## NbSbO4 (P-1, triclinic)
r2SCAN shifted to the HSE06 gap results
n at 589 nm along the indicatrix axis 49° from the crystallographic c axis: 2.28
n at 589 nm along the indicatrix axis 41° from the crystallographic c axis: 2.32
index of refraction at 31° to the a-axis for a wavelength of 589 nm: 2.40

## Ti2NbMn (P4/mmm)
DFT (r2SCAN) results
absorptive part of the interband relative permittivity at 3 eV: 25
absorptive part of the interband relative permittivity at 5 eV: 9.6

## RbLiY2O4 (Cmcm)
DFT (r2SCAN) results
n(Rb 4p) per atom summed over filled states: 5.9
centroid of the occupied Rb 4p PDOS (E_VBM = 0): -9.21 eV
n(Y 4d) per atom summed over filled states: 1.3
centroid of the occupied Y 4d PDOS (E_VBM = 0): -1.84 eV
n(O 2p) per atom summed over filled states: 5.1
centroid of the occupied O 2p PDOS (E_VBM = 0): -1.28 eV

## MgZr6Zn (P4/mmm)
DFT (r2SCAN) results
plasma energy ħω_p: 2.81 eV
rms band velocity at the Fermi level: 2.91 ×10⁵ m/s
λ × ρ0: 19.7 ×10⁻¹⁶ Ω m²
minimum unscreened plasma frequency: 2.80 eV
maximum plasma energy ħω_p: 2.84 eV
product of bulk resistivity and mean free path (ρ0λ) along the optimal axis: 19.5 ×10⁻¹⁶ Ω m²

## Bi2P4O13 (C2/c, monoclinic)
DFT (r2SCAN) results
elastic tensor component C44: 32.5 GPa
elastic tensor component C55: 33.1 GPa
elastic tensor component C66: 27.1 GPa
elastic tensor component C15: 3.4 GPa
elastic tensor component C25: -14.3 GPa
elastic tensor component C35: -23.1 GPa

## cristobalite-type BPO4
GW (G0W0 from r2SCAN) results
calculated energy gap: 11.25 eV

## Ni2Sr2Si (R-3m, rhombohedral)
r2SCAN+rVV10 results
absorptive part of the interband relative permittivity at 3 eV: 5.7
absorptive part of the interband relative permittivity at 5 eV: 4.0

## C18H4CuF10N2O4 (P-1, triclinic)
r2SCAN+rVV10 results
elastic tensor component C45: 1.4 GPa
elastic tensor component C46: 0.0 GPa
elastic tensor component C56: 0.2 GPa

## GeSb (C2/m, monoclinic)
r2SCAN + SOC results
spin splitting ΔEVB: 0.00 meV
spin-splitting coefficient αVB: 0.00 eV Å
CB spin splitting: 0.00 meV
linear spin-splitting coefficient of the conduction band: 0.00 eV Å

## MgCs3H5 (I4/mcm, tetragonal)
DFT (r2SCAN) results
linear pressure coefficient of Eg: -127 meV/GPa
calculated change in band gap per unit volumetric strain: 1.56 eV
calculated V(∂Eg^dir/∂V): 1.56 eV
hydrostatic bulk modulus: 12.3 GPa

## C15H10BrClO (P-1)
r2SCAN+rVV10 results
average Bader volume per C atom: 10.3 Å³
average Bader volume per H atom: 6.0 Å³
average Bader volume per O atom: 18.5 Å³
average Bader volume per Br atom: 36.6 Å³
average Bader volume per Cl atom: 30.2 Å³

## Sr8Sb5Br (I-4, tetragonal)
r2SCAN+rVV10 results
n(Sb 5s) per atom summed over filled states: 1.8
centroid of the occupied Sb 5s PDOS (E_VBM = 0): -8.14 eV
n(Sb 5p) per atom summed over filled states: 5.0
centroid of the occupied Sb 5p PDOS (E_VBM = 0): -1.26 eV
n(Br 4p) per atom summed over filled states: 5.7
centroid of the occupied Br 4p PDOS (E_VBM = 0): -5.05 eV

## C10H6N4O4S2 (P2_1/c, monoclinic)
r2SCAN+rVV10 results
CBM effective mass: 3.20 mₑ

## Al2ZnSe3S (P1, triclinic)
DFT (r2SCAN) results
electron effective mass at 3° from [110]: 0.20 mₑ
electron effective mass at 8° from [1−10]: 0.25 mₑ
electron effective mass at 8° from the normal to the ab plane: 0.39 mₑ

## YbBrCl2 (C2/m, monoclinic)
r2SCAN+rVV10 results
E_above_hull: 0.0 meV atom⁻¹
cohesion energy: 3.81 eV/atom
ρ: 4.50 g cm⁻³
E_form (SOC): -2.247 eV/atom

## CeCaK2F8 (I-4m2, tetragonal)
DFT (r2SCAN) results
n(F 2p) per atom summed over filled states: 5.6
centroid of the occupied F 2p PDOS (E_VBM = 0): -1.15 eV

## Al5Ni2Ce (Immm, orthorhombic)
DFT (r2SCAN) results
n(Al 3p) per atom summed over filled states: 2.2
DOS-weighted average of E − EF over occupied Al 3p states: -3.57 eV

## LiH2SeI (Pmma, orthorhombic)
r2SCAN+rVV10 results
calculated energy gap: 3.63 eV

## LaRh2O6 (P-31m)
DFT (r2SCAN) results
principal EFG component Vzz at the La site: -7.04 ×10²¹ V/m²
La quadrupolar asymmetry parameter ηQ: 0.00
absolute value of eQV_zz/h at the lanthanum nucleus: 35.0 MHz
max. NQR freq. (La): 7.51 MHz
principal EFG component Vzz at the Rh site: 0.99 ×10²¹ V/m²
Rh quadrupolar asymmetry parameter ηQ: 0.00

## Na2SeF6 (P-31m, trigonal)
hybrid DFT (HSE06) results
calculated min. direct gap: 5.69 eV
calculated band gap with SOC: 5.63 eV

## YCeO2Se (Cm, monoclinic)
DFT (r2SCAN) results
separation of the two highest valence bands in the VBM spin channel: 1.99 eV
energy separation between the spin-up and spin-down valence-band maxima: 2.06 eV

## CPO2NF2 (I-4)
r2SCAN+rVV10 results
heat of formation: -1.69 eV/atom

## C13H14BN3O (P1)
r2SCAN+rVV10 results
linear pressure coefficient of Eg: -129 meV/GPa
calculated change in band gap per unit volumetric strain: 1.38 eV
calculated V(∂Eg^dir/∂V): 1.01 eV
hydrostatic bulk modulus: 10.7 GPa

## TaSnSe2 (C2, monoclinic)
DFT (r2SCAN) results
n(Sn 5s) per atom summed over filled states: 1.7
DOS-weighted average of E − EF over occupied Sn 5s states: -6.67 eV
n(Sn 5p) per atom summed over filled states: 2.1
DOS-weighted average of E − EF over occupied Sn 5p states: -2.94 eV
n(Ta 5d) per atom summed over filled states: 4.0
DOS-weighted average of E − EF over occupied Ta 5d states: -2.99 eV

## La5C2Br9 (Pnma, orthorhombic)
r2SCAN+rVV10 results
centroid of the occupied Br 4p PDOS (E_VBM = 0): -3.90 eV

## MnCo3La4O12 (P-1, triclinic)
r2SCAN+U results
width of the fully spin-polarized energy window below the VBM: 0.33 eV
spin splitting between the conduction band edges: 1.03 eV

## Ru2MnBa3O9 (P-3m1, trigonal)
r2SCAN+U results
electron DOS mass mde: 11 mₑ
effective density of states in the conduction band at 300 K: 9.1e+20 cm⁻³
spacing of the two lowest conduction bands in the spin channel of the CBM: 0.00 eV
hole mass: 4.3 mₑ
density-of-states mass md* for holes: 8.5 mₑ
valence band effective density of states Nv at 300 K: 6.3e+20 cm⁻³

## SnK2Si6O15 (P-1, triclinic)
DFT (r2SCAN) results
electron effective mass at 5° from [01−1]: 0.52 mₑ
electron effective mass at 13° from [011]: 0.54 mₑ
electron effective mass m* along a direction tilted 11° from the reciprocal axis a*: 0.58 mₑ

## PtRuMnV (Pmmm, orthorhombic)
DFT (r2SCAN) results
density of states at the Fermi level with spin-orbit coupling: 1.05 per eV per atom
E_coh (SOC): 5.18 eV/atom

## Cs3NaCr2Cl9 (P-3m1)
hybrid DFT (HSE06) results
max. abs. magnetic moment per Cr atom (within atomic spheres): 3.14 μ_B

## ScTlCs2I6 (R-3, rhombohedral)
r2SCAN+rVV10 results
heat of formation: -1.44 eV/atom

## C12H12ClNO3 (P-1, triclinic)
r2SCAN+rVV10 results
linear pressure coefficient of Eg: -92.9 meV/GPa
calculated change in band gap per unit volumetric strain: 1.15 eV
calculated V(∂Eg^dir/∂V): 1.15 eV
hydrostatic bulk modulus: 12.4 GPa